r²SCAN+rVV10 predicts that the reaction Si-CH3 + NH3 → Si-NH2 + CH4 of one molecule with one Si-CH3 bond in hydrogenated amorphous silicon carbide (SiC:H) with 42% H (modelled as Si40C44H60) (at one 1.87 Å bond picked for a low transition state, with the attacked Si bonded to 1 H and 3 C, and the leaving C to 3 H and 1 Si at angles of 107°, 112° and 114° to the bond) (remark: the glass is a bond-switching model) has a calculated gap of the cell at Γ (before the molecule comes) of 2.92 eV, a calculated gap of the cell at Γ (with the molecule beside it, before it reacts) of 2.90 eV, a calculated gap of the cell at Γ (at the transition state) of 2.90 eV and a calculated gap of the cell at Γ (in the product) of 2.92 eV.
r²SCAN+rVV10 predicts that the reaction Si-O + H2O → Si-OH + H-O of one molecule with one Si-O bond in amorphous Si40O40N18C10H14 cell representing SiOCN with 11 at.% H (one bond chosen for a low TS, 1.68 Å long, coordination 2 O + 2 C at the attacked Si and 2 Si at the leaving O, angle at that O 133°) (remark: the glass is a bond-switching model; the attacked bond doesn't fully break) has a calculated gap of the cell at Γ (at the transition state) of 4.90 eV and a calculated gap of the cell at Γ (in the product) of 4.89 eV.
PBE0-D3(BJ) on r²SCAN+rVV10 geometries gives the reaction Si-H + H2O → Si-OH + H2 of one molecule with one Si-H bond in hydrogenated amorphous Si network (H12Si108) in which 10% of the atoms are H (at one 1.5 Å bond picked as typical, with the attacked Si bonded to 2 H and 2 Si, and the leaving H to 1 Si) (remark: a learned potential made the glass) a calculated gap of the cell at Γ (before the molecule comes) of 2.23 eV, a calculated gap of the cell at Γ (with the molecule beside it, before it reacts) of 2.25 eV, a calculated gap of the cell at Γ (at the transition state) of 2.22 eV and a calculated gap of the cell at Γ (in the product) of 2.24 eV.
PBE0-D3(BJ) on r²SCAN+rVV10 geometries predicts that the reaction Zr-O + H2O → Zr-OH + H-O of one molecule with one Zr-O bond in amorphous-phase ZrO2 (one bond chosen as representative, 2.05 Å long, coordination 6 O at the attacked Zr and 3 Zr at the leaving O, angles to the bond at that O 99° and 125°) (remark: a learned potential made the glass) has a calculated gap of the cell at Γ (before the molecule comes) of 5.81 eV and a calculated gap of the cell at Γ (with the molecule beside it, before it reacts) of 5.79 eV.
PBE0-D3(BJ) on r²SCAN+rVV10 geometries predicts that the reaction Si-O + H2O → Si-OH + H-O of one molecule with one Si-O bond in amorphous SiOₓ with x = 1.5 (modelled as Si44O66) (at one 1.64 Å bond picked for a low transition state, with the attacked Si bonded to 3 O and 1 Si, and the leaving O to 2 Si at an angle of 141° to the bond) (remark: the glass is a bond-switching model) has a calculated gap of the cell at Γ (before the molecule comes) of 4.58 eV, a calculated gap of the cell at Γ (with the molecule beside it, before it reacts) of 4.62 eV, a calculated gap of the cell at Γ (at the transition state) of 4.58 eV and a calculated gap of the cell at Γ (in the product) of 4.58 eV.
PBE0-D3(BJ) on r²SCAN+rVV10 geometries predicts that the reaction B-N + HF → B-F + H-N of one molecule with one B-N bond in amorphous Si28B24N54C8H10 cell representing SiBCN with 8 at.% H (for a typical B–N bond of 1.51 Å, with 2 N and 1 C neighbors on the attacked B and 1 B and 2 Si on the leaving N, whose other bonds make angles of 124° and 140° with this bond) (remark: the glass is a bond-switching model; this glass's gap and easiest reactions may be those of defects) has a calculated gap of the cell at Γ (before the molecule comes) of 3.82 eV and a calculated gap of the cell at Γ (with the molecule beside it, before it reacts) of 3.83 eV.
r²SCAN+rVV10 predicts that the reaction Si-O + H2O → Si-OH + H-O of one molecule with one Si-O bond in borophosphosilicate glass with a 3:2:14 molar ratio of boron to phosphorus to silicon (model composition Si28B6P4O75) (scission of a representative 1.64 Å bond, with 4 O around the attacked silicon and 2 Si subtending 128° at the leaving oxygen) (remark: the glass is a bond-switching model) has a calculated gap of the cell at Γ (before the molecule comes) of 5.78 eV, a calculated gap of the cell at Γ (with the molecule beside it, before it reacts) of 5.71 eV and a calculated gap of the cell at Γ (in the product) of 5.69 eV.
PBE0-D3(BJ) on r²SCAN+rVV10 geometries gives the reaction In-O + H2O → In-OH + H-O of one molecule with one In-O bond in amorphous-phase In2O3 (at one 2.07 Å bond selected for low transition-state and product energies, attacked In coordinated by 5 O, leaving O by 3 In, In–O–In angles of 90° and 143° to the breaking bond) (remark: a learned potential made the glass; the attacked bond doesn't fully break; a higher saddle may lie on the way) a calculated gap of the cell at Γ (at the transition state) of 2.78 eV.
r²SCAN+rVV10 predicts that the reaction Sc-O + H2O → Sc-OH + H-O of one molecule with one Sc-O bond in amorphous Sc2O3 (at one 2.02 Å bond picked for a low transition state, with the attacked Sc bonded to 6 O, and the leaving O to 3 Sc at angles of 98° and 123° to the bond) (remark: a learned potential made the glass; the attacked bond doesn't fully break) has a calculated gap of the cell at Γ (at the transition state) of 4.36 eV and a calculated gap of the cell at Γ (in the product) of 4.40 eV.
r²SCAN+rVV10 gives the reaction Ca-O + H2O → Ca-OH + H-O of one molecule with one Ca-O bond in amorphous-phase CaMgSi2O6 (at one 2.56 Å bond picked as typical, with the attacked Ca bonded to 7 O, and the leaving O to 1 Si, 1 Mg and 2 Ca at angles of 92°, 93° and 96° to the bond) (remark: a learned potential made the glass; the molecule falls apart with no barrier) a calculated gap of the cell at Γ (in the product) of 4.61 eV.
PBE0-D3(BJ) on r²SCAN+rVV10 geometries gives the reaction Si-N + H2 → Si-H + H-N of one molecule with one Si-N bond in amorphous Si3N4 (at one 1.79 Å bond picked for a low transition state, with the attacked Si bonded to 4 N, and the leaving N to 3 Si at angles of 108° and 123° to the bond) (remark: a learned potential made the glass) a calculated gap of the cell at Γ (before the molecule comes) of 5.17 eV, a calculated gap of the cell at Γ (with the molecule beside it, before it reacts) of 5.24 eV, a calculated gap of the cell at Γ (at the transition state) of 5.36 eV and a calculated gap of the cell at Γ (in the product) of 5.44 eV.
PBE0-D3(BJ) on r²SCAN+rVV10 geometries predicts that the reaction Ta-O + HF → Ta-F + H-O of one molecule with one Ta-O bond in amorphous-phase Ta2O5 (one bond chosen as representative, 2.07 Å long, coordination 6 O at the attacked Ta and 3 Ta at the leaving O, angles to the bond at that O 106° and 106°) (remark: a learned potential made the glass) has a calculated gap of the cell at Γ (before the molecule comes) of 5.48 eV and a calculated gap of the cell at Γ (with the molecule beside it, before it reacts) of 5.47 eV.
PBE0-D3(BJ) on r²SCAN+rVV10 geometries gives the reaction Ta-N + HF → Ta-F + H-N of one molecule with one Ta-N bond in amorphous-phase Ta3N5 (for one 2.16 Å bond chosen as representative, with 7 N around the Ta under attack and 4 Ta around the leaving N, at 101°, 102° and 138° to the bond) (remark: a learned potential made the glass; the molecule falls apart with no barrier; the search may have missed a lower form) a calculated gap of the cell at Γ (in the product) of 2.85 eV.
PBE0-D3(BJ) on r²SCAN+rVV10 geometries gives the reaction Si-OH + HCl → Si-Cl + H2O of one molecule with one Si-OH bond in a-SiO2 with OH:Si = 1:6 (Si36O75H6 cell) (scissile bond 1.61 Å, one site picked for a low-lying TS, Si reaction center bound to 4 O, departing O bound to 1 H and 1 Si at 125° from the scissile bond) (remark: the glass is a bond-switching model; the highest of 2 saddles) a calculated gap of the cell at Γ (at the transition state) of 6.43 eV.
PBE0-D3(BJ) on r²SCAN+rVV10 geometries predicts that the reaction La-O + H2O → La-OH + H-O of one molecule with one La-O bond in amorphous-phase LaAlO3 (at one 2.22 Å bond selected for low transition-state and product energies, attacked La coordinated by 6 O, leaving O by 3 La, La–O–La angles of 118° and 127° to the breaking bond) (remark: a learned potential made the glass) has a calculated gap of the cell at Γ (before the molecule comes) of 6.00 eV.
PBE0-D3(BJ) on r²SCAN+rVV10 geometries predicts that the reaction Hf-O + HCl → Hf-Cl + H-O of one molecule with one Hf-O bond in amorphous-phase HfSiO4 (one representative scissile bond (2.16 Å), attacked Hf centre bound to 7 O, leaving-group O bound to 1 Si and 2 Hf at 91° and 137° to the scissile bond) (remark: a learned potential made the glass; the attacked bond doesn't fully break) has a calculated gap of the cell at Γ (at the transition state) of 6.75 eV and a calculated gap of the cell at Γ (in the product) of 6.70 eV.
PBE0-D3(BJ) on r²SCAN+rVV10 geometries predicts that the reaction P-O + H2 → P-H + H-O of one molecule with one P-O bond in PSG with a 1:8 P:Si atomic ratio (modeled as Si32P4O74) (for cleavage of an individual 1.58 Å P–O bond chosen for a low-lying transition state, target P bearing 4 O, departing O shared by 1 P and 1 Si, bridging angle 143°) (remark: the glass is a bond-switching model) has a calculated gap of the cell at Γ (before the molecule comes) of 7.79 eV, a calculated gap of the cell at Γ (with the molecule beside it, before it reacts) of 7.82 eV and a calculated gap of the cell at Γ (in the product) of 7.74 eV.
r²SCAN+rVV10 gives the reaction Si-N + H2 → Si-H + H-N of one molecule with one Si-N bond in Si44N62H26 supercell representing amorphous SiN:H with 20 at% H (one bond chosen for a low-lying TS, d(Si–N) = 1.88 Å, ∠Si–N–Si = 119° and 129° from this bond, 4 N on the attacked Si, 3 Si on the leaving N) (remark: the glass is a bond-switching model) a calculated gap of the cell at Γ (before the molecule comes) of 4.04 eV, a calculated gap of the cell at Γ (with the molecule beside it, before it reacts) of 4.03 eV, a calculated gap of the cell at Γ (at the transition state) of 3.75 eV and a calculated gap of the cell at Γ (in the product) of 4.14 eV.
PBE0-D3(BJ) on r²SCAN+rVV10 geometries predicts that the reaction Si-O + HF → Si-F + H-O of one molecule with one Si-O bond in amorphous-phase Si2N2O (representative scissile bond of 1.61 Å, attacked Si center bearing 3 O and 1 N, departing O 2-fold coordinated by Si with a bond angle of 122°) (remark: a learned potential made the glass; the highest of 2 saddles; the attacked bond doesn't fully break) has a calculated gap of the cell at Γ (at the transition state) of 6.01 eV.
PBE0-D3(BJ) on r²SCAN+rVV10 geometries predicts that the reaction Si-CH3 + H2O → Si-OH + CH4 of one molecule with one Si-CH3 bond in organosilica glass (SiCOH) with Si:CH3 = 3:2 (model composition Si27C18O45H54) (site selected as typical, Si–C distance 1.83 Å, first shell of 3 O and 1 C for the attacked Si, 3 H and 1 Si for the leaving C, Si–C–neighbor angles 108°, 111°, 113°) (remark: the glass is a bond-switching model) has a calculated gap of the cell at Γ (before the molecule comes) of 7.97 eV, a calculated gap of the cell at Γ (with the molecule beside it, before it reacts) of 7.81 eV, a calculated gap of the cell at Γ (at the transition state) of 7.55 eV and a calculated gap of the cell at Γ (in the product) of 7.95 eV.
PBE0-D3(BJ) on r²SCAN+rVV10 geometries gives the reaction Si-O + HCl → Si-Cl + H-O of one molecule with one Si-O bond in amorphous-phase SiO2 (scission of a representative 1.62 Å bond, with 4 O around the attacked silicon and 2 Si subtending 140° at the leaving oxygen) (remark: a learned potential made the glass; the attacked bond doesn't fully break) a calculated gap of the cell at Γ (at the transition state) of 6.79 eV and a calculated gap of the cell at Γ (in the product) of 7.00 eV.
PBE0-D3(BJ) on r²SCAN+rVV10 geometries predicts that the reaction Si-C + NH3 → Si-NH2 + H-C of one molecule with one Si-C bond in amorphous hydrogenated silicon carbonitride (a-SiCN:H) containing 39 at.% hydrogen (Si36N22C28H54 model) (site selected as typical, Si–C distance 1.9 Å, first shell of 1 N and 3 C for the attacked Si, 1 H and 3 Si for the leaving C, Si–C–neighbor angles 104°, 110°, 121°) (remark: the glass is a bond-switching model) has a calculated gap of the cell at Γ (before the molecule comes) of 5.46 eV, a calculated gap of the cell at Γ (with the molecule beside it, before it reacts) of 5.44 eV, a calculated gap of the cell at Γ (at the transition state) of 5.30 eV and a calculated gap of the cell at Γ (in the product) of 5.17 eV.
r²SCAN+rVV10 predicts that the reaction Ti-O + H2O → Ti-OH + H-O of one molecule with one Ti-O bond in amorphous-phase TiSi2O6 (for cleavage of one typical Ti–O bond of length 1.8 Å, Ti center bound to 5 O, departing O bound to 1 Si and 1 Ti, Ti–O–Si angle 123°) (remark: a learned potential made the glass; the attacked bond doesn't fully break; a higher saddle may lie on the way) has a calculated gap of the cell at Γ (at the transition state) of 3.32 eV.
PBE0-D3(BJ) on r²SCAN+rVV10 geometries gives the reaction Al-N + H2O → Al-OH + H-N of one molecule with one Al-N bond in amorphous-phase Al3O3N (for a representative 1.78 Å bond between the Al under attack (bound to 2 O, 2 N) and the leaving-group N (bound to 4 Al, at 94°, 110° and 116° to the bond)) (remark: a learned potential made the glass; the attacked bond doesn't fully break) a calculated gap of the cell at Γ (in the product) of 5.56 eV.